Task: estimate the r²SCAN result for Ni₅Si₃ in C2/c, #15.
Answer: states at the Fermi level 0.49 per eV per atom

Q: What does r²SCAN give for Pd₅Mg₄Y in P4/mmm, #123?
A: The bulk modulus is 98 GPa.

Q: What does r2SCAN+U give for Mn₃OF₅ in Cmmm, #65?
A: The net moment is 0.00 μB per atom.

Q: What does r²SCAN give for Ta₂CAs in P6₃/mmc, #194?
A: The mean Bader charge (Ta) is 1.61 e, the mean Bader charge (C) is -2.01 e and the mean Bader charge (As) is -1.21 e.

Task: estimate the r²SCAN result for Pt₂Pd₅Mg in Pbam, #55.
Answer: absorption of a small sphere in water (400 to 700 nm) 15 μm²/μm³ and absorption of a small sphere in water (700 to 1350 nm) 3.1 μm²/μm³

Q: What does r²SCAN give for AlCo₆Ti in P4/mmm, #123?
A: The resistivity times mean free path along worst axis is 21.9 ×10⁻¹⁶ Ω m² and the spin polarisation of current is -10 %.

Q: What does r²SCAN give for SnCo₄Ti₃ in P4/mmm, #123?
A: The volume is 13.7 Å³ per atom.

Q: What does r²SCAN give for Lu₂Si₂O₇ in P2₁/c, #14?
A: The hole mass (at 23° from c) is 1.6 m_e, the hole mass (at 23° from the normal to the bc plane) is 4.6 m_e and the hole mass (along b) is 5.4 m_e.

Q: What does r²SCAN give for AlMn₃ in I4/mmm, #139?
A: The colour CIELAB (L*) is 77, the colour CIELAB (a*) is 1, the colour CIELAB (b*) is 2 and the colour CIELAB (C*) is 2.

Task: estimate the r2SCAN+U result for V₇TiO₁₂ in P1, #1.
Answer: net moment 0.00 μB per atom

Q: What does r2SCAN shifted to the HSE06 gap give for NaLuGeO4 in Pnma?
A: The onset of direct absorption at 1 per μm is 5.67 eV, the calculated onset above band gap is 0.16 eV, the onset of direct absorption at 10 per μm is 6.64 eV, the direct absorption at 589 nm is 0.00 per μm and the efficiency of an ideal solar cell 0.5 μm thick by direct absorption is 0.0 %.

Q: What does r²SCAN give for IrCaSr₂O₆ in Fm3̄m, #225?
A: The field gradient Vzz (Sr) is 0.164 ×10²¹ V/m², the field gradient's asymmetry (Sr) is 0.00, the quadrupole coupling size (Sr) is 1.21 MHz, the highest NQR line (Sr) is 0.202 MHz, the field gradient Vzz (Ca) is -0.135 ×10²¹ V/m² and the field gradient's asymmetry (Ca) is 0.00.

Q: What does r²SCAN give for Ga₂₇As₂₆N in P1, #1?
A: The distance to the next valence band is 0.00 eV.

Q: What does r²SCAN give for Sr3Rh4Sb4 in Immm?
A: The volume is 24.4 Å³ per atom.

Task: estimate the r²SCAN result for AlTaZr₂ in Pmmm, #47.
Answer: unscreened plasma energy of free electrons 4.50 eV, least unscreened plasma energy over polarisations 2.92 eV, lowest plasmon 17.36 eV, sunlight absorbed by an opaque piece 41 %, daylight through a 10 nm film 19 % and width of hyperbolic range 0.00 eV

Q: What does r2SCAN+rVV10 give for NpY₃Na₃Se₈ in R3̄m, #166?
A: The mean Bader basin volume (Na) is 9.6 Å³, the mean Bader basin volume (Y) is 15.1 Å³, the mean Bader basin volume (Np) is 20.0 Å³ and the mean Bader basin volume (Se) is 38.4 Å³.

Task: estimate the r²SCAN result for IrMgY₄ in F4̄3m, #216.
Answer: unscreened plasma energy of free electrons 1.35 eV, lowest plasmon 12.14 eV, sunlight absorbed by an opaque piece 42 %, daylight through a 10 nm film 23 % and mean interband ε2 from 800 to 2500 nm 36

Task: estimate the r2SCAN+U result for PuLuRa₂O₆ in Fm3̄m, #225.
Answer: electrons per atom (filled shells, Lu 5d) 1.3, band centre from the valence band top (filled shells, Lu 5d) -2.67 eV, electrons per atom (filled shells, Lu 4f) 14, band centre from the valence band top (filled shells, Lu 4f) -1.88 eV, electrons per atom (filled shells, Pu 6d) 1.7 and band centre from the valence band top (filled shells, Pu 6d) -3.13 eV

Q: What does r²SCAN give for AgPdScY in P4mm, #99?
A: The reflectance (450 nm) is 29 %, the reflectance (550 nm) is 45 %, the reflectance (633 nm) is 54 % and the reflectance (650 nm) is 54 %.

Q: What does r2SCAN+rVV10 give for AgK₂I₃ in Pnma, #62?
A: The energy above hull is 0.0 meV/atom, the cohesive energy is 2.78 eV/atom, the density is 4.14 g/cm³ and the formation energy with spin-orbit coupling is -1.207 eV/atom.

Q: What does r²SCAN give for Zn₅PtPd₆ in Immm, #71?
A: The interband ε2 (0.5 eV) is 58, the interband ε2 (0.75 eV) is 31, the interband ε2 (1 eV) is 28, the interband ε2 (1.25 eV) is 28, the interband ε2 (1.5 eV) is 28 and the interband ε2 (2 eV) is 18.

Q: What does r2SCAN+U give for VTiSrO₅ in C2/c, #15?
A: The quadrupole coupling size (Ti) is 50.2 MHz, the highest NQR line (Ti) is 10.7 MHz, the field gradient Vzz (V) is -4.54 ×10²¹ V/m², the field gradient's asymmetry (V) is 0.46, the quadrupole coupling size (V) is 5.71 MHz and the highest NQR line (V) is 1.20 MHz.

Q: What does r2SCAN+rVV10 give for Tm₂CeCs₂S₆ in C2/m, #12 (remark: 4f levels left out)?
A: The calculated least direct gap is 1.47 eV.

Q: What does r²SCAN give for Sc6Ag5 in Immm?
A: The states at the Fermi level per eV per atom of its element (Sc 3d) is 0.98 and the states at the Fermi level per eV per atom of its element (Ag 4d) is 0.064.